DFT results

*IrH(PF3)4 → *Ir(PF3)4 + *H on Ir(111) predosed with oxygen to 5.0 atoms nm⁻², 1.61 nm² cell / r²SCAN+rVV10//rev-vdW-DF2 (remark: this method puts whole depositions too far uphill; a pose with a barely broken bond is lower; an adsorbed state may be short-lived) / reaction energy (each species adsorbed separately) -0.75 eV
decomposition of SiH3CH3* into SiH2CH3* and H* over Si-terminated C54 TiSi2(111) with C6H6 preadsorbed at 1.7 × 10¹⁴ cm⁻², 1.82 nm² cell / optB88-vdW//rev-vdW-DF2 (remark: not checked against measurements; an adsorbed state may be short-lived) / reaction energy (each species adsorbed separately) -0.34 eV
the reaction AlH(CH3)2* + NiCl2* → AlH(CH3)2Cl* + NiCl* on Al-terminated NiAl(100) / RPBE//rev-vdW-DF2 (remark: this method puts whole depositions too far uphill; a bond is so stretched that an adsorbate may be little more than its pieces) / reaction energy (each species adsorbed separately) 0.04 eV
the reaction SiI2CH3* → SiICH3* + I* on Sc/Si-terminated ScSi(010) (axes c < a < b) / rev-vdW-DF2 (remark: not checked against measurements) / reaction energy (each species adsorbed separately) 0.81 eV
CCOH* → CCO* + H* step on a η2-CuAl(001) slab with Al/Cu termination, Miller indices referred to axes b < c < a / optB88-vdW//rev-vdW-DF2 (remark: not checked against measurements) / reaction energy (each species adsorbed separately) -0.79 eV
reaction RhCp(CO)2* + O* → Rh(CO)2* + cyclo[CH(O)CHCHCHCH]* on Rh(100) / RPBE//rev-vdW-DF2 (remark: this method puts whole depositions too far uphill; an adsorbate's ring lies on the surface, and has nearly left its metal) / reaction energy (each species adsorbed separately) -0.35 eV
elementary step C2H5* + * → CH3* + CH2* on Al-terminated Ni2Al3(10-11) / optB88-vdW//rev-vdW-DF2 (remark: not checked against measurements) / reaction energy (each species adsorbed separately) -0.47 eV
4H-SiC(000-1), with one H on each top C atom, etch step (*Si)2CH2 → the surface without it + CH2(g) (CH2 leaving; once the site has reacted with 1 H2), 0.98 nm² cell / HSE06-D3(BJ)//r²SCAN+rVV10 (remark: r2SCAN+rVV10 missed its lab check on desorption; on the hexagonally stacked one of this polytype's two terraces) / reaction energy (to the separated products) 4.83 eV